Simulation summary

At the HISS + transition-state theory with r²SCAN prefactors level, a-In-Ge-O (In:Ge = 5:1) containing an H_i defect (remark: a learned potential made the glass; the activation energy is too high, to judge by measurements on In-Ga-Zn oxides) shows a standard deviation across samples of the Arrhenius activation energy of defect diffusion, charge state +1, 100 to 400 °C of 0.20 eV.